First-principles data

## LiAl3 [Pm-3m], Cl at a vacancy of Al near Al on Li's site
RPBE results
remark: not checked against measurements; may not be converged with the cell's size
formation energy relative to that of off-center Cl on Li's site: -0.87 eV